First-principles data

We ran optB88-vdW on a Sr2Ca6Ir(111) slab (Fm-3m) (6.5 Å slab) (remark: doubtful) and found that its DOS within ~0.2 eV of E_F is 0.550 states/eV per atom.
We ran HSE06 on a neutral Sc-site vacancy in Mg2ScAu4Al (R-3m) (32-atom supercell) and found that its DOS within ~0.4 eV of E_F is 0.319 states/eV per atom.
When double perovskite Ca2ScSbO6 is calculated with PBEsol, the formation energy from the elements is -2.79 eV/atom.
Measurements on undoped SiO2 (phase not stated) find a band gap of 9.0 eV (indirect). We ran r²SCANh on Br on the O site (site 3 of 8) in SiO2 (P1) (1 in every 32 substituted) (remark: doubtful) and found that its calculated maximum gap around the Fermi energy is 3.334 eV.